Simulation summary

When a neutral Au antisite on the Ge site (Au$_\text{Ge}$) (site 2 of 3) in Ca$_{2}$Ir$_{3}$AuGe$_{4}$ (P$\bar{4}$m2) (30-atom host supercell, chemical potentials taken from the elemental phases) is calculated with DFT-PBEsol, the defect formation energy is 1.4 eV. When a neutral C vacancy (site 7 of 7) in Ta4Nb2TiC7 (Cm) (42-atom cell, from the pure elements) is calculated with r2SCAN+rVV10+SOC (remark: doubtful: it includes the strain energy of another functional's geometry), the defect formation energy is 0.7 eV. We ran DFT-PBEsol on Y$_{6}$Au$_{5}$Sn (0 1 0) (Cmmm) (thickness t = 22.8 Å) and found that its surface energy is 1.1 J/m2. When the (110) surface of NbW3 (Fm-3m) (9.0 Å film) is calculated with MS-PBEl (remark: doubtful: it includes the strain energy of another functional's geometry), the surface energy is 3.2 J/m2. When a neutral vacant Na site (Va$_\text{Na}$) (next to 6 Se) in NaZnSeH (R$\bar{3}$m) (32-atom simulation cell) is calculated with vdW-DF, the calculated widest gap near the Fermi level is 2.548 eV and the calculated gap between filled and empty levels is 0.000 eV. When neutral interstitial H (H$_\text{i}$) in ZnO (P3m1) (O-rich environment, 30 atoms per supercell) is calculated with DFT-PBEsol, the defect formation energy is 1.1 eV. When Sc substituting for Mo (site 1 of 2) in TiMo2VS8 (P3m1) (1 in 6) is calculated with HSE06+D3(BJ) (remark: doubtful: it includes the strain energy of another functional's geometry), the substitution energy is 0.2 eV. When MoIr$_{3}$Al$_{2}$ (1 0 1) (P4/mmm) (thickness t = 13.8 Å) is calculated with MS-B86bl, the density of states within about 0.2 eV of the Fermi level is 0.375 states/eV per atom. We ran EAM (force field) on Ta$_{2}$WCo$_{9}$ (0001) (P$\bar{3}$m1) (thickness t = 6.2 Å) and found that its surface energy is 2.2 J/m2. When a Pt atom occupying a Pd lattice site (Pt$_\text{Pd}$) in Ca$_{4}$PdAg (P4/mcc) (sublattice concentration 1/4) is calculated with DFT (r2SCAN), the density of states within about 0.4 eV of the Fermi level is 0.626 states/eV per atom. When a sheet of FeMoO4Cl (P4/nmm) (2 layers) is calculated with r2SCAN+rVV10 (remark: not the ground state), the electron affinity is 6.8 eV. We ran vdW-DF-C09 on a free-standing 2D crystal of VSnS$_{2}$Se$_{2}$ (P2/m) (1L) and found that its density of states within about 0.2 eV of the Fermi level is 0.524 states/eV per atom, its spin polarisation near the Fermi level is 56.85 % and its largest spin moment on one atom is 0.934 μB.